According to r²SCAN+rVV10, a surface Hf atom (bonded to 6 O, and to Cl of the adsorbate; 1.1 Å below the adsorbate-free surface's top heavy atom; one of 2 alike) beside intact adsorbed AlCl3 on bare monoclinic HfO2(001) (coverage 0.95 per nm²) (remark: the surface is metastable, as it has a lower form; at best metastable, as a reacted form is lower) has a minimum bond distance r_min(Hf–O) of 1.96 Å, a longest Hf–O bond of 2.51 Å and a hafnium–chlorine bond distance to the adsorbate of 3.06 Å.